Calculated properties

According to r²SCAN+rVV10//rev-vdW-DF2, the reaction CCCHCCHCC* → CCHCCHCC* + C* on Ru(10-15) (remark: not checked against measurements) has a reaction energy for separately adsorbed reactants and products of -0.29 eV. At the rev-vdW-DF2//r²SCAN+rVV10 level, the reaction MoO2Cl2 → MoO2Cl2* (between the inhibitors) at a full inhibitor layer of butanal (bound by butanal → C4H7O* + ½ H2; 5.9 per nm²) on bare Mo(110) surface (surface cell area 1.54 nm²) (remark: not checked against measurements; other bonds change too) shows a reaction energy from the separated reactants to the adsorbed products of -1.13 eV.